| compound | symmetry | functional | result |
|---|---|---|---|
| C19H13BF2N2O2 | Cc | r2SCAN+rVV10 | shortest C–H distance 1.08 Å; shortest C–O distance 1.30 Å; shortest C–N distance 1.35 Å; shortest C–C bond length 1.38 Å; shortest B–F distance 1.39 Å |
| Sc3Cu3Ge2Si | P-62m | r2SCAN | unscreened Drude plasma energy 1.81 eV; lowest of the three principal unscreened plasma energies 1.46 eV; energy of the lowest plasmon mode 16.63 eV; solar-weighted absorptance of an optically thick sample 50 %; visible light transmittance of a 10 nm film 25 %; energy width ΔE of the hyperbolic window 0.00 eV |